When an O atom (in a molecule with no bond to the surface; bonded to H and C; accepting an H bond from N, donating an H bond to N) of intact adsorbed MeOH on NH2/NH-terminated a-Si3N4 (4.3 NH2 nm⁻², 4.3 NH nm⁻²) (coverage = 0.86/nm2) is calculated with r²SCAN ΔSCF on r²SCAN+rVV10 geometries (remark: not checked against measurements; one small patch, and a learned potential made the glass; the surface is metastable, as it has a lower form), the core-level O 1s binding-energy shift (relative to O bonded to H and C in gaseous MeOH) is -2.60 eV, the initial-state part of the O 1s shift (relative to O bonded to H and C in gaseous MeOH) is -0.77 eV and the final-state (screening) part of the O 1s shift (relative to O bonded to H and C in gaseous MeOH) is -1.83 eV.
When an O atom (bonded to 2 Si at 1.63 to 1.64 Å with an angle of 130°; 2.0 Å from the defect's centre; 2.4 Å into the amorphous SiO2 from the interface) at a Si dangling bond (backed by three O) with added F (charge 0; 4.0 Å into the amorphous SiO2 from the interface) in a stack of SiO2/Si(001) (model 4) is calculated with HSE06 ΔSCF (remark: atoms' shifts narrowly missed their lab check; one small model of the interface), the core-level O 1s binding-energy shift (relative to the same atom without the defect) is 0.31 eV.
We ran HSE06 ΔSCF on an O atom (bonded to 1 H at 0.97 Å, 1 Zn at 2.01 Å and 1 In at 2.10 Å; bonded to the added H; 6.7 Å into the amorphous InGaZnO4 from the interface) at interstitial H (charge +1; 6.8 Å into the amorphous InGaZnO4 from the interface) in a stack of amorphous InGaZnO4 capped with amorphous HfO2 (remark: atoms' shifts narrowly missed their lab check; one small model of the interface) and found that its core-level O 1s binding-energy shift (relative to the mean line inside the amorphous InGaZnO4 without the defect) is 1.41 eV.
We ran r²SCAN ΔSCF on an O atom (neighbours Zn at 1.99 Å (which has 4 O), Zn at 2.07 Å (4 O), In at 2.10 Å (5 O), In at 2.11 Å (5 O)) in amorphous indium-zinc oxide (1:2 In:Zn) (quenched sample no. 6, free of defects) (remark: not checked against measurements; a learned potential made the glass) and found that its core-level O 1s binding-energy shift (relative to its element's mean in the defect-free film) is 0.27 eV.
We ran HSE06 ΔSCF on r²SCAN+rVV10 geometries on an O atom (in C11H19O2; bonded to C, and to Zr of the surface; accepting an H bond from O; one of 2 alike) of reacted 2,2,6,6-tetramethyl-3,5-heptanedione (enol) (split into C11H19O2 (on Zr) and H (on O)) on hydroxylated m-ZrO2(-111) at a bridging OH coverage of 4.5 nm⁻² (coverage = 0.56/nm2) (remark: not checked against measurements; other products may be lower) and found that its core-level O 1s binding-energy shift (relative to O bonded to C in gaseous Hthd) is -0.69 eV.
When an O atom (bonded to H and C; donating an H bond to O) of intact adsorbed acetylacetone (enol) on bare β-Ga2O3(010) (coverage 0.73 per nm²) is calculated with HSE06 ΔSCF on r²SCAN+rVV10 geometries (remark: not checked against measurements; the surface is metastable, as it has a lower form; at best metastable, as a reacted form is lower; a bond of the surface opens), the core-level O 1s binding-energy shift (relative to O bonded to H and C in gaseous Hacac) is -1.32 eV.
We ran HSE06 ΔSCF on an O atom (bonded to 3 Al at 1.83 to 1.93 Å; 4.7 Å from the defect's centre; 4.0 Å into the amorphous Al2O3 from the interface) at an O vacancy (charge +2; 0.4 Å into the amorphous Al2O3 from the interface) in a stack of amorphous Al2O3 on amorphous In3GaZn2O8 (remark: atoms' shifts narrowly missed their lab check; one small model of the interface; includes a wider rearrangement of the stack; not converged with the cell's size) and found that its core-level O 1s binding-energy shift (relative to the same atom without the defect) is 1.48 eV.
We ran HSE06 ΔSCF on an O atom (bonded to 3 Al at 1.76 to 1.79 Å; 4.6 Å from the defect's centre; 3.4 Å into the amorphous Al2O3 from the interface) at an O vacancy (charge 0; 5.1 Å into the amorphous Al2O3 from the interface) in a stack of amorphous Al2O3 capped with amorphous HfO2 (remark: atoms' shifts narrowly missed their lab check; one small model of the interface) and found that its core-level O 1s binding-energy shift (relative to the mean line inside the amorphous Al2O3 without the defect) is -0.18 eV.
When an O atom (bonded to C and Hf, and to Hf of the surface; one of 2 alike) of intact adsorbed Hf(OtBu)4 on surface-hydroxylated m-HfO2(-111) (2.3 OH_t and 2.3 OH_br per nm²) (coverage = 0.57/nm2) is calculated with HSE06 ΔSCF on r²SCAN+rVV10 geometries (remark: not checked against measurements), the core-level O 1s binding-energy shift (relative to O bonded to C and Hf in gaseous Hf(OtBu)4) is -0.18 eV.
We ran PBEsol ΔSCF on HSE06 geometries on an O atom (bonded to 2 Si at 1.60 to 1.70 Å with an angle of 155°; 3.1 Å from the defect's centre; 1.0 Å into the amorphous SiO2 from the interface at the Si face (0001) of 4H-SiC) at an O vacancy with added F (charge -1; 0.8 Å into the amorphous SiO2 from the interface at the Si face (0001) of 4H-SiC) in a stack of SiO2 on the (0001) and (000-1) surfaces of 4H-SiC (remark: atoms' shifts narrowly missed their lab check; one small model of the interface; the passivant doesn't stay bonded at the defect) and found that its core-level O 1s binding-energy shift (relative to the same atom without the defect) is -1.11 eV, its initial-state part of the O 1s shift (relative to the same atom without the defect) is -1.14 eV and its final-state (screening) part of the O 1s shift (relative to the same atom without the defect) is 0.03 eV.
We ran PBEsol ΔSCF on HSE06 geometries on an O atom (bonded to 1 H at 0.99 Å and 3 Hf at 2.14 to 2.40 Å; bonded to the added H; 2.6 Å into the amorphous HfO2 from the interface) at interstitial H (charge +1; 1.8 Å into the amorphous HfO2 from the interface) in a stack of amorphous InGaZn4O7 capped with amorphous HfO2 (remark: atoms' shifts narrowly missed their lab check; one small model of the interface) and found that its core-level O 1s binding-energy shift (relative to the mean line inside the amorphous HfO2 without the defect) is 1.67 eV, its initial-state part of the O 1s shift (relative to the mean line inside the amorphous HfO2 without the defect) is 1.15 eV and its final-state (screening) part of the O 1s shift (relative to the mean line inside the amorphous HfO2 without the defect) is 0.52 eV.
When a P_{Si}-Y_{Hf} pair in zircon-type HfO4Si (charge -2, atom: O with 1 P at 1.57 Å, 1 Y at 2.25 Å and 1 Hf at 2.26 Å, 1.5 Å from the defect) is calculated with r²SCAN ΔSCF (remark: such values missed their lab check), the core-level O 1s binding-energy shift (relative to the perfect crystal) is -0.53 eV, the initial-state part of the O 1s shift (relative to the perfect crystal) is -0.46 eV and the final-state (screening) part of the O 1s shift (relative to the perfect crystal) is -0.07 eV.
We ran r²SCAN ΔSCF on an Al_{Ge}-Si_{Ge} pair in quartz-type GeO2 (charge -1, atom: O with 1 Si at 1.59 Å and 1 Al at 1.74 Å, 1.6 Å from the defect) (remark: such values missed their lab check) and found that its core-level O 1s binding-energy shift (relative to the perfect crystal) is -1.61 eV, its initial-state part of the O 1s shift (relative to the perfect crystal) is -2.28 eV and its final-state (screening) part of the O 1s shift (relative to the perfect crystal) is 0.67 eV.
When an O atom (bonded to 1 H at 0.97 Å, 1 Zn at 2.04 Å and 2 In at 2.27 to 2.36 Å; bonded to the added H; 7.0 Å into the amorphous InGaZnO4 from the interface) at an O vacancy with added 2 H (charge +4; 6.3 Å into the amorphous InGaZnO4 from the interface) in a stack of amorphous InGaZnO4 capped with amorphous Al2O3 is calculated with r²SCAN ΔSCF on HSE06 geometries (remark: atoms' shifts narrowly missed their lab check; one small model of the interface; includes a wider rearrangement of the stack; an unsure alignment; the passivant doesn't stay bonded at the defect), the core-level O 1s binding-energy shift (relative to the mean line inside the amorphous InGaZnO4 without the defect) is 2.09 eV.
We ran LAK ΔSCF on r²SCAN geometries on an O atom (bonded to 1 Al at 1.79 Å and 1 Ta at 1.87 Å with an angle of 144°; bonded to the added Al; 2.0 Å into the amorphous Ta2O5 from the electrode's outer plane) at Al on Ti's site (0.3 Å outside the electrode's outer plane) in a stack of TiN(001)/a-Ta2O5/TiN(001) (+5.2 O/nm²) (remark: atoms' shifts narrowly missed their lab check; one small model of the interface; the shift's zero is unsure by a few tenths of an eV) and found that its core-level O 1s binding-energy shift (relative to the mean line 3 to 5.5 Å from the metal in the amorphous Ta2O5 without the defect) is -0.57 eV.
When a Ga_{Al}-Zr_{Al} pair in alpha-Al2O3 (R-3c) (charge -1, atom: O with 2 Al at 1.77 Å and 1 Zr at 2.05 Å, 2.1 Å from the defect) is calculated with PBEsol ΔSCF on r²SCAN geometries (remark: such values missed their lab check), the core-level O 1s binding-energy shift (relative to the perfect crystal) is -1.59 eV.
We ran r²SCAN ΔSCF on r²SCAN+rVV10 geometries on an O atom (in CH3O; bonded to C, and to 3 Zn of the surface) of the adsorbed product of the step OH* + MeOH → OMe* + H2O on hydroxyl-terminated wurtzite ZnO(0001) with bridging OH at a surface density of 5.6 nm⁻² (coverage = 0.92/nm2) (remark: not checked against measurements; the slab has an unscreened polarization field; the product may have lower forms) and found that its core-level O 1s binding-energy shift (relative to O bonded to H and C in gaseous MeOH) is -4.77 eV, its initial-state part of the O 1s shift (relative to O bonded to H and C in gaseous MeOH) is -1.68 eV and its final-state (screening) part of the O 1s shift (relative to O bonded to H and C in gaseous MeOH) is -3.09 eV.
When an O atom (of a hydroxyl; neighbours Zn at 2.10 Å (which has 4 O), In at 2.17 Å (5 O), In at 2.65 Å (6 O); H at 0.974 Å; 0.97 Å from the defect) at interstitial H (charge +1; as a hydroxyl; nearest metals Ga at 2.4 Å, Zn at 2.5 Å, In at 2.6 Å, In at 3.1 Å and Zn at 3.1 Å) in amorphous InGaZnO4 (cooled at 3 K/ps) is calculated with LAK ΔSCF on r²SCAN geometries (remark: a learned potential made the glass; without the cell's charged background, about 0.2 eV higher per unit of positive charge), the core-level O 1s binding-energy shift (relative to its element's mean in the defect-free film) is 1.67 eV.
When an O atom (bonded to 3 Hf at 2.02 to 2.07 Å; 5.0 Å from the defect's centre; 4.8 Å into the amorphous HfO2 from the other interface) at an O vacancy (charge 0; 4.2 Å into the amorphous HfO2 from the interface) in a stack of monolayer MoS2 capped with amorphous HfO2 is calculated with r²SCAN ΔSCF on HSE06+D3(BJ) geometries (remark: atoms' shifts narrowly missed their lab check; one small model of the interface), the core-level O 1s binding-energy shift (relative to the mean line inside the amorphous HfO2 without the defect) is 0.29 eV.
We ran r²SCAN ΔSCF on HSE06 geometries on an O atom (bonded to 3 Si at 1.78 to 1.92 Å; 4.4 Å from the defect's centre; 1.7 Å into the amorphous SiO2 from the interface) at an O vacancy (charge +2; 5.2 Å into the amorphous SiO2 from the interface) in a stack of SiO2 over Si3N4 (remark: atoms' shifts narrowly missed their lab check; one small model of the interface; not converged with the cell's size) and found that its core-level O 1s binding-energy shift (relative to the mean line inside the amorphous SiO2 without the defect) is 2.59 eV.
When an O atom (bonded to 1 Ga at 1.97 Å and 2 Hf at 2.05 to 2.11 Å; 2.3 Å from the defect's centre; 1.0 Å into the amorphous HfO2 from the interface at the Ga face (0001) of GaN) at an O vacancy (charge +2; 2.5 Å into the amorphous HfO2 from the interface at the Ga face (0001) of GaN) in a stack of HfO2 on (0001) GaN is calculated with r²SCAN ΔSCF on HSE06 geometries (remark: atoms' shifts narrowly missed their lab check; one small model of the interface), the core-level O 1s binding-energy shift (relative to the same atom without the defect) is 0.69 eV.
We ran LAK ΔSCF on r²SCAN geometries on the O atom (of those within 4 Å) whose 1s level changes most at an O vacancy (charge 0) in amorphous indium gallium zinc oxide with an atomic ratio of In:Ga:Zn = 3:1:1 (remark: not checked against measurements; a learned potential made the glass; some sites may ionize in a larger cell; some sites aren't minima in HSE06; some sites include a lasting rearrangement of the glass) and found that its core-level O 1s binding-energy shift (relative to its element's mean in the defect-free film, mean over the 6 sites where it's bonded to 3 In) is -0.42 eV, its core-level O 1s binding-energy shift (relative to its element's mean in the defect-free film, mean over the 4 sites where it's bonded to 3 In and 1 Ga) is 0.57 eV and its core-level O 1s binding-energy shift (relative to its element's mean in the defect-free film, mean over the 3 sites where it's bonded to 1 In, 1 Ga and 2 Zn) is 0.35 eV.
When the O atom (of those within 4 Å) whose 1s level changes most at interstitial H (charge -1) in amorphous indium gallium zinc oxide with an atomic ratio of In:Ga:Zn = 1:3:2 is calculated with LAK ΔSCF on r²SCAN geometries (remark: not checked against measurements; a learned potential made the glass; without the cell's charged background, about 0.2 eV higher per unit of positive charge; some sites aren't minima in HSE06; some sites include a lasting rearrangement of the glass; most sites probably have a lower form), the core-level O 1s binding-energy shift (relative to its element's mean in the defect-free film, mean over 31 sites) is -0.33 eV, the core-level O 1s binding-energy shift (relative to its element's mean in the defect-free film, lowest of 31 sites) is -1.10 eV, the core-level O 1s binding-energy shift (relative to its element's mean in the defect-free film, highest of 31 sites) is 0.32 eV, the core-level O 1s binding-energy shift (relative to its element's mean in the defect-free film, mean over the 8 sites where it's bonded to 2 Ga and 1 Zn) is 0.02 eV, the core-level O 1s binding-energy shift (relative to its element's mean in the defect-free film, mean over the 3 sites where it's bonded to 2 Ga and 2 Zn) is -0.08 eV and the core-level O 1s binding-energy shift (relative to its element's mean in the defect-free film, mean over the 3 sites where it's bonded to 1 In, 2 Ga and 1 Zn) is -0.01 eV.
When an O atom (in CH2O2; bonded to H and C) of reacted HCOOH (inserted into a surface Si-Si bond) on Si(100)-(2×1), with one F on each dimer atom (coverage 0.85 per nm²) is calculated with r²SCAN ΔSCF on r²SCAN+rVV10 geometries (remark: not checked against measurements; other products may be lower), the core-level O 1s binding-energy shift (relative to O bonded to H and C in gaseous HCOOH) is -1.42 eV, the initial-state part of the O 1s shift (relative to O bonded to H and C in gaseous HCOOH) is 0.83 eV and the final-state (screening) part of the O 1s shift (relative to O bonded to H and C in gaseous HCOOH) is -2.25 eV.